Compound	System	Theory	Remark	Energy of the heaped or upright form less the flat-lying form [eV]
a 6-atom Al cluster on Si(111), with one CH3 on each top Si atom	unreacted with the surface	r2SCAN+rVV10	this method missed its lab check	-0.88